Simulation summary

Q: What does r²SCAN+rVV10 give for the ligand transfer F* + Al(CH3)3 → CH3* + AlF(CH3)2, which hands CH3 to a top La atom (originally bonded to 9 F; already with 2 CH3 in place of as many F) on LaF$_3$(0001) (1.33 nm² surface cell) (remark: the ligand ends on another atom)?
A: The C···La distance in the product between the atoms meant to bond is 3.72 Å.